{"formula": "4H-silicon carbide", "case": "Fe_Si, 4H polytype, charge 0, spin 2, on the hexagonal site of Si, about Cs symmetry, nucleus: C with 3 Si at 1.87 to 1.90 Å and 1 Fe at 1.98 Å, 1.98 Å from the atom with the most spin, mean of 2 alike", "xc": "r2SCAN on HSE06 geometries", "remark": "in a test radical the isotropic part was over 25% off the all-electron value", "¹³C isotropic hyperfine parameter a_iso [MHz]": -2.99, "¹³C anisotropic hyperfine parameter b (A∥ = a + 2b) [MHz]": -2.33}